DFT results

Calculations on ordered Sn$_{0.2}$Si$_{0.8}$C (P3m1) ([0001] axis strained uniaxially by +1%) with DFT (PBEsol) yield a volume per atom of 11 Å³/atom.

With DFT (PBE), we obtain for ScAlGa6O12 (P1) (+1.5% biaxial strain in the (001) plane) a volume per atom of 11 Å³/atom.

With DFT (PBE), we obtain for a 2D form of ZrHfS$_{2}$Se$_{2}$ a lattice constant a of 3.736 Å, a b-axis length of 6.454 Å, an average nearest-neighbour interatomic distance of 2.604 Å, a geometric thickness (center to center of the outermost atoms) of 3.240 Å, a shortest Zr–neighbor distance in the first coordination shell of 2.580 Å and a maximum first-shell bond length around zirconium of 2.707 Å.

With DFT (PBEsol), we obtain for ordered Cd$_{3}$P$_{0.5}$As$_{1.5}$ (R-3m) a volume per atom of 25 Å³/atom.

With PET-MAD-S 1.6 (machine-learned potential), we obtain for In$_{3}$P$_{2}$As (C222) a compression modulus of 61 GPa.

Calculations on TiGeO4 (Pmmm) (+1% uniaxial strain along [100]) with DFT (PBE) yield a volume per atom of 10 Å³/atom.

With r2SCAN meta-GGA, we obtain for Hf2ZrSnSe8 (I-42m) a mass per unit volume of 6.866 g/cm^3, an average nearest-neighbour interatomic distance of 2.617 Å, a lattice constant a of 6.499 Å, a unit cell dimension c of 13.73 Å and an average first-shell bond length around the Se site of 2.701 Å.

With DFT (PBE), we obtain for CuAu-ordered AlGaAs2 (P-4m2) a mass per unit volume of 4.325 g/cm^3, an average nearest-neighbour interatomic distance of 2.484 Å, a lattice constant a of 4.063 Å, a unit cell dimension c of 5.734 Å and a mean As-site bond distance (CN = 4) of 2.486 Å.

Calculations on ferroelectric lithium niobate ([1-100] axis strained uniaxially by -2%) with r²SCAN+D3(BJ) yield a hole effective mass m$_{h}$* harmonically averaged over directions of 1.891 m_0.

With MACE-MPA-0 (machine-learned potential), we obtain for Al$_{2}$In$_{4}$N$_{3}$As$_{3}$ (Pmm2) ((001)-plane biaxial strain: -1%) (remark: doubtful: it relaxed to a cell whose proportions differ from the given one's by over 8%) an E(ε) − E(0) of 0.631 meV/atom and a mean in-plane stress σ$_{∥}$ (positive = tensile) of -0.525 GPa.

With DFT (PBE), we obtain for MnWP$_{2}$Br$_{2}$ (P-6m2) (remark: doubtful: it includes the strain energy of another functional's geometry) a heat of formation of -0.4 eV per atom.

With DFT (PBE), we obtain for zinc-blende gallium antimonide ([001] axis strained uniaxially by +0.8%) an E(ε) − E(0) of 0.308 meV/atom and an applied uniaxial stress (σ > 0 for tension) of 0.424 GPa.

Calculations on Al$_{2}$Mo (I4$_{1}$/amd) with DFT-LDA (remark: doubtful: the average over energy may be far from the value at the Fermi level itself, and can even change the other way) yield a density of states within about 0.4 eV of the Fermi energy of 0.793 states/eV per atom.

Calculations on titanium monofluoride (TiF) (F-43m) (pressurized to 10 GPa) with DFT-LDA yield a density of states within about 0.2 eV of the Fermi energy of 1.354 states/eV per atom, a ⟨v$_{F}$⟩ of 2.267 10⁵ m/s and a ΔH relative to P42/mmc of 300.2 meV/atom.

Calculations on AlZnC (F-43m) with DFT (PBEsol) yield a volume per atom of 12 Å³/atom.

With SevenNet-l3i5+D3(BJ) (machine-learned potential), we obtain for wurtzite zinc oxide (P6$_{3}$mc) ([0001], [11-20] shear strain component = +3.6%) an E(ε) − E(0) of 1.693 meV/atom and a tangential stress of 1.241 GPa.